| compound | system | theory | remark | lg(r_net / s⁻¹) per site, competing pathways excluded, T = 150 °C | lg(r_net / s⁻¹) per site, competing pathways excluded, T = 250 °C | lg(r_net / s⁻¹) per site, competing pathways excluded, T = 350 °C | lg(r_net / s⁻¹) per site, competing pathways excluded, T = 450 °C |
|---|---|---|---|---|---|---|---|
| amorphous SiO2 with 4.1 OH per nm² | reaction O-H* + AlMe2(OiPr) → O-AlMe(OiPr)* + CH4 (AlMe2(OiPr) = isopropoxodimethylaluminium), 1.45 nm² cell, gas at 10 Pa | transition-state theory on HSE06-D3(BJ)//r2SCAN+rVV10 | r2SCAN+rVV10 missed its lab check on sticking probabilities; one patch of a glass that a learned potential made; the adsorbed and transition states count from slightly different forms of the surface; the slab has a lower form; with estimated vibrations | 4.1 | 4.3 | 4.2 | 3.8 |